Calculated properties

hexagonal ditungsten trinitride
functional: vdW-DF-C09
N(E) within ~0.4 eV of E$_{F}$: 0.400 states/eV per atom

TaCo$_{6}$Al (P$\bar{6}$m2)
functional: N12
N(E) within ~0.4 eV of E$_{F}$: 1.399 states/eV per atom
degree of spin polarisation around E$_{F}$: -38.18 %
largest on-site spin moment: 0.969 μB

tetracobalt nitride (Pm$\bar{3}$m), point defect $\mathrm{Cd_{Co}}$ (14-fold site), with 6.25% cadmium
functional: PBEsol
N(E) within ~0.4 eV of E$_{F}$: 1.171 states/eV per atom
degree of spin polarisation around E$_{F}$: -71.65 %
net spin magnetization integrated over the cell: 22.26 μB
largest on-site spin moment: 1.840 μB

Heusler ScNi$_{2}$Ga, neutral point defect $\mathrm{v_{Sc}}$, periodic cell with 32 atoms
functional: r2SCAN
N(E) within ~0.4 eV of E$_{F}$: 0.701 states/eV per atom

La$_{2}$Pt$_{3}$InSi$_{4}$ (C222)
functional: r²SCAN+SOC
N(E) within ~0.4 eV of E$_{F}$: 0.301 states/eV per atom

LaZnSn (P63/mmc)
functional: HSE06
N(E) within ~0.4 eV of E$_{F}$: 0.181 states/eV per atom

NbRu2Ni (P4/mmm), Ta substituting for Nb, 1 in 8
functional: PBEsol
N(E) within ~0.4 eV of E$_{F}$: 0.833 states/eV per atom

Hf2CSe (R3m), Mo substituting for Hf (site 1 of 2), 1 in 14
functional: HSE06
N(E) within ~0.4 eV of E$_{F}$: 0.185 states/eV per atom

ScPdGa$_{5}$ (P4/mmm), neutral point defect $\mathrm{v_{Pd}}$, periodic cell with 28 atoms
functional: r2SCAN
N(E) within ~0.4 eV of E$_{F}$: 0.319 states/eV per atom

Sr$_{2}$MgAg$_{4}$Ga$_{3}$ (P$\bar{4}$m2), neutral point defect $\mathrm{v_{Ga}}$ (4-fold site), periodic cell with 30 atoms
functional: PBEsol
N(E) within ~0.4 eV of E$_{F}$: 0.497 states/eV per atom

AuCu$_{2}$ (P6$_{3}$/mmc), neutral point defect $\mathrm{C_{i}}$, periodic cell with 36 atoms
functional: BEEF-vdW
N(E) within ~0.4 eV of E$_{F}$: 0.309 states/eV per atom

hexagonal tungsten carbide (P$\bar{6}$m2), point defect $\mathrm{Mg_{W}}$, with 6.25% magnesium
functional: PBEsol
N(E) within ~0.4 eV of E$_{F}$: 0.304 states/eV per atom

LaYP$_{2}$ (R$\bar{3}$m)
functional: HISS
N(E) within ~0.4 eV of E$_{F}$: 0.030 states/eV per atom

Ti$_{2}$Rh (I4/mmm)
functional: TASK
N(E) within ~0.4 eV of E$_{F}$: 0.516 states/eV per atom

CaCu$_{4}$As$_{2}$ (R$\bar{3}$m), point defect $\mathrm{Zn_{Cu}}$ (next to 4 As and 6 Cu), 1 out of 16
functional: r2SCAN
N(E) within ~0.4 eV of E$_{F}$: 0.181 states/eV per atom

Fe$_{3}$Pt$_{4}$Ni$_{2}$ (C2/m)
functional: r2SCAN
N(E) within ~0.4 eV of E$_{F}$: 0.660 states/eV per atom
degree of spin polarisation around E$_{F}$: -55.63 %
largest on-site spin moment: 3.332 μB